First-principles data

* bare amorphous Al2O3, surface Al atom (bonded to 3 O, and to C and Zn of the adsorbate; level with the adsorbate-free surface's top heavy atom) beside intact adsorbed ZnEt2, coverage 0.90 per nm²: HSE06 ΔSCF on r2SCAN+rVV10 geometries (remark: its lab check passed, but had no case like this; one small patch, and a learned potential made the glass; at best metastable, as a reacted form is lower; a bond of the surface opens) Al 2p3/2 binding energy shift relative to the substrate peak -1.24 eV
* (NH₂ + H)/AlN(101̄0) (one Al-NH₂ bond per top Al, one N-H bond per top N), Al atom (in C3H10AlN2O; bonded to O and N, and to 3 N of the surface) of the adsorbed product of the step N-AlMe(OiPr)* + N2H4 → N-Al(OiPr)(NHNH2)* + CH4 (earlier: AlMe2(OiPr) monomer binds at N-H and loses Me as CH4), adsorbed at an areal density of 1.08/nm²: HSE06 ΔSCF on r2SCAN+rVV10 geometries (remark: its lab check passed, but had no case like this; the product may have lower forms) Al 2p3/2 binding energy shift relative to the substrate peak 0.24 eV